Calculated properties

| Formula | Space group | Case | Functional | Remark | Result |
|---|---|---|---|---|---|
| 4H-SiC | P63mc | Rh on Si's site, 4H polytype, hexagonal (h) Si site, charge +1 | GGA-PBEsol | from a small supercell, whose images affect the defect strongly | on-site spring constant k_min of rhodium in the most compliant direction 19.5 eV/Å²; Rh self-force constant in the principal direction of intermediate stiffness 19.5 eV/Å²; Rh self-force constant along the stiffest principal axis 19.6 eV/Å² |
| MgO | Fm-3m, No. 225 | Rh_Mg center, charge state +1 | HSE | - | onsite force constant Φ_ii of the rhodium atom along any direction 33.5 eV/Å² |